Computed values

| compound | case | method | remark | C-H bond distance [Å] | C–C bond length [Å] | height h above the top non-H atom of the adsorbate-free slab [Å] |
|---|---|---|---|---|---|---|
| amorphous SiO2 with 4.1 F atoms/nm² | C atom (bonded to 3 H and C; one of 4 alike) of intact adsorbed Hf(NEtMe)4, surface coverage 0.69 nm⁻² | r2SCAN+rVV10 | one small patch, and a learned potential made the glass; the surface is metastable, as it has a lower form | 1.09 | 1.53 | 5.4 |